First-principles data

When neutral antisite Zr on the Pd sublattice (ZrPd) (site 3 of 4) in tetragonal intermetallic MgZr<sub>2</sub>Pd<sub>9</sub> [#123] (24-atom simulation cell) is calculated with r2SCAN meta-GGA, the average displacement of first-nearest-neighbor atoms away from the defect site is 0.022 Å and the largest displacement magnitude among host-lattice atoms is 0.047 Å.